{"compound": "O vacancy complexed with OH near the Si₄O₅N₂-Si(001) interface", "system": "0.3 Å deep in a-Si₄O₅N₂, measured from interface 1", "method": "HSE06", "remark": "one site in one model; a lower structure may be missing; a nearby site is lower; a lower state of another sort isn't counted; its depth differs with its charge; not checked against measurements", "binding energy (positive if bound) relative to a free OH radical (Fermi level at the VBM of Si) [eV]": 3.59}